DFT results

formula & space group & case & method & remark & mean electron mass [m_e] \\
\hline
Ga4AlP5 & Cm & +1% biaxial strain in the (001) plane & DFT (PBEsol) & doubtful & 0.27 \\
PdTe2 & - & isolated sheet, -2% biaxial strain in its plane & r2SCAN meta-GGA & - & 0.99 \\
CsPbBr3 & Amm2 & +2.4% uniaxial strain along [010] & DFT-LDA & - & 0.21 \\
SrPbBi4O8 & Amm2 & - & r2SCAN meta-GGA & - & 0.55 \\